Computed values

* Pt2ZrGe (space group Cmcm): r²SCAN Pt 5d partial density of states at the Fermi level per eV per Pt atom 0.29, Zr 4d partial density of states at the Fermi level per eV per Zr atom 0.64, Ge 4s partial density of states at the Fermi level per eV per Ge atom 0.018, Ge 4p partial density of states at the Fermi level per eV per Ge atom 0.31
* V4Si2C (space group Pbam): r²SCAN mean interband ε″ (800–2500 nm) 34
* orthorhombic EuLu₂O₄ (space group Pnma): r²SCAN maximum local spin magnetic moment μ_spin within a sphere 6.72 μ_B, E(best non-AM order) − E(best AM order) -1.2 meV per magnetic atom
* monoclinic BaCuNiF₇ (space group C2): r2SCAN+U shifted to the HSE06 gap refractive index n (λ → ∞) 1.79, ε_∞ 3.20, n at 589 nm 2.00, Δn(λ → ∞) 0.088, birefringence at 589 nm 0.493, direct-transition absorption onset at α = 1 × 10⁴ cm⁻¹ 1.95 eV
* trigonal Tl₂GeAs₂Te₆ (space group P3̄): r2SCAN+rVV10 Te 5s orbital occupancy per atom 1.8, band center ε_5s − E_F of occupied Te states -10.94 eV, Te 5p orbital occupancy per atom 4.1, band center ε_5p − E_F of occupied Te states -2.43 eV
* LaCu2Si (space group P63/mmc): r²SCAN interband imaginary permittivity ε″ at 3 eV 7.4, interband imaginary permittivity ε″ at 5 eV 7.6
* Ni4Ga3Si (space group R3): r²SCAN average Bader charge of Ni -0.34 e, average Bader charge of Ga 0.36 e, average Bader charge of Si 0.29 e
* orthorhombic CsKBaCdBi₂ (space group Pmc2₁): r2SCAN+rVV10 principal EFG component V_zz at the Cs site -8.67 ×10²¹ V/m², cesium electric field gradient (EFG) asymmetry parameter 0.85, Cs NQCC (absolute value) 0.719 MHz, highest Cs NQR frequency 0.142 MHz, principal EFG component V_zz at the K site -0.95 ×10²¹ V/m², potassium electric field gradient (EFG) asymmetry parameter 0.54
* orthorhombic Ir₂GeAs (space group Pmc2₁): r²SCAN bandgap calculated with spin–orbit coupling (SOC) 0.00 eV
* orthorhombic CaRhGa₄ (space group Pmma): r²SCAN shear modulus 48.3 GPa, elastic modulus 121 GPa, negative ratio of transverse to axial strain 0.26, ρ 6.47 g/cm3, incompressibility K 83.4 GPa, A_U 0.28
* wolframite-type gallium orthoniobate: r²SCAN m_e* (DOS) 2.1 m_e, effective DOS N_c (T = 300 K) 7.5e+19 cm^-3, energy separation to the next conduction band 0.00 eV, hole effective mass m_p* 2.6 m_e, hole density-of-states effective mass 5.8 m_e, VB effective density of states at room temperature 3.5e+20 cm^-3
* monoclinic Na₂NpSbTe₄ (space group P2/m): r2SCAN+rVV10 m_e* (DOS) 0.44 m_e, effective DOS N_c (T = 300 K) 7.3e+18 cm^-3, energy of the next same-spin conduction band above the lowest conduction band 0.00 eV, hole effective mass m_p* 1.5 m_e, hole density-of-states effective mass 2.3 m_e, VB effective density of states at room temperature 9e+19 cm^-3
* tetragonal Ru₂NbGa (space group P4/mmm): r²SCAN DOS at E_F 0.37 per eV per atom
* tetragonal Sr₂Pd₃PtAs₄ (space group P4̄m2): r²SCAN Pd–As nearest-neighbor distance 2.51 angstrom, Pt–As nearest-neighbor distance 2.58 angstrom, Sr–As nearest-neighbor distance 3.34 angstrom
* Ca3Ni2O7 (space group Cmc21): HSE computed energy band gap 0.4 eV
* rhombohedral RbPmTe₂ (space group R3̄m): r2SCAN+rVV10 shifted to the HSE06 gap refractive index n (λ → ∞) 2.48, ε_∞ 6.13, n at 589 nm 2.79, Δn(λ → ∞) 0.166, birefringence at 589 nm 0.308, direct-transition absorption onset at α = 1 × 10⁴ cm⁻¹ 2.73 eV